Calculated properties

compound  space group  case  theory  remark  result
lithium hexahydridoplatinate(IV) (Li$_{2}$PtH$_{6}$)  Fm$\bar{3}$m  substitutional chromium impurity at the platinum site, substituted fraction x = 1/8  MACE-MPA-0+D3(BJ) (machine-learned potential)  -  substitution energy 3.38 eV
Al5 Cu1  -  (110) surface slab, approximately 9 Å thick, {111} in cubic notation, with magnesium replacing the outermost aluminum  HSE06  -  work function 3.74 eV
WMo3Se5Te3  Pm  Bi substituting for Te (site 2 of 3), 1 in 6  r²SCAN+D3(BJ)  -  substitution energy 1.46 eV
C2 Cs1 N5  C2/c  substitutional boron impurity at the carbon site (2-fold site), substituted fraction x = 1/8  r²SCAN+rVV10  -  net spin moment of the cell 1 μB; largest spin moment on one atom 0.368 μB
chalcopyrite copper gallium sulfide  I$\bar{4}$2d  substitutional rhenium impurity at the gallium site, substituted fraction x = 1/8  TPSS  -  calculated gap between filled and empty levels 0.342 eV
Mg3Zn4Se7  R3m  -  HSE06  -  calculated widest gap near the Fermi level 2.628 eV; calculated gap between filled and empty levels 2.628 eV
monocalcium aluminate (CaAl$_{2}$O$_{4}$)  P2$_{1}$/m  substitutional niobium impurity at the calcium site, substituted fraction x = 1/4  PBEsol+DMFT  -  largest lasting moment of a d shell in the paramagnet 1.167 μB; largest instantaneous moment of a d shell 1.440 μB
InGaAl3Sb5  R3m  Sn substituting for Sb (site 3 of 5), 1 in 20  PBEsol  -  calculated gap between filled and empty levels 0.000 eV
Pt1 S4 Te1  P$\bar{1}$  -  BEEF-vdW  doubtful: it relaxed to a cell whose proportions differ from the given one's by over 8%  volume 24.4 Å³ per atom
TaMo4CN4  P3m1  neutral N vacancy (site 3 of 4), 40-atom cell  WC  -  density of states within about 0.4 eV of the Fermi level 0.375 states/eV per atom
Cr1 Sb1 Se1  P2$_{1}$3  -  PET-OMat-S (machine-learned potential)  -  volume 22.0 Å³ per atom
I6 Mn2 Pb1  C2/m  2D slab, 1L  HSE12s  -  calculated band gap 3.79 eV
Ir1 Mg3 Pt2 Y3  P31m  neutral native iridium interstitial, 27-site supercell, all Δμ = 0 relative to the elemental phases  r2SCAN  -  defect formation energy 1.71 eV
PtAuAg2  C2/m  (010) surface, 8.5 Å film  vdW-DF3-opt2  doubtful: it includes the strain energy of another functional's geometry  surface energy 1.46 J/m²
Pd5 Rh1  P4/mmm  (110)-oriented surface, thickness t = 3.9 Å  r²SCAN+D3(BJ)-ATM  -  surface energy 2.10 J/m²
Al2 C1 Ta3  P4$_{1}$32  substitutional chlorine impurity at the carbon site, substituted fraction x = 1/4  r2SCAN  -  lattice constant a 7.139 Å; mean distance from the doped site to its 6 nearest neighbours 2.402 Å; change in volume per atom 3.471 %
H1 K1 Se3  P$\bar{1}$  (100)-oriented surface, thickness t = 12.6 Å  HSE06  -  electron affinity 3.44 eV
Cd2 Te7 Zn5  R3m  neutral tellurium vacancy defect (site 2 of 7), cell size N$_{atoms}$ = 42  HSE12  -  calculated widest gap near the Fermi level 2.041 eV; calculated gap between filled and empty levels 2.041 eV
Ag5 Ti2  I4/mmm  (110)-oriented surface, thickness t = 10.2 Å  r²SCAN+rVV10  doubtful: it includes the strain energy of another functional's geometry  surface energy 1.70 J/m²
S1 Se5 Zn6  Pmm2  neutral selenium vacancy defect (site 1 of 3), cell size N$_{atoms}$ = 24  RS-DDH  -  calculated widest gap near the Fermi level 2.104 eV; calculated gap between filled and empty levels 2.104 eV
Al1 N3 Zr4  P6$_{3}$/mmc  substitutional sulfur impurity at the nitrogen site (site 1 of 2), substituted fraction x = 1/18  LDA  doubtful: it includes the strain energy of another functional's geometry  substitution energy 2.51 eV
Cr1 Fe2 Mn5  I4/mmm  neutral iron on the manganese site (next to 2 Cr, 4 Fe and 6 Mn), cell size N$_{atoms}$ = 32  r2SCAN  doubtful: the cell may not be fully relaxed  mean outward shift of the defect site's first shell of neighbours -0.028 Å; largest shift of a host atom 0.101 Å
ScAlN2  P2/m  neutral Sc vacancy (site 2 of 3), 32-atom cell  r2SCAN  -  mean outward shift of the defect site's first shell of neighbours 0.057 Å; largest shift of a host atom 0.103 Å
Al2 C1  P$\bar{3}$m1  substitutional lead impurity at the aluminum site, substituted fraction x = 1/18  r2SCAN  -  substitution energy 2.93 eV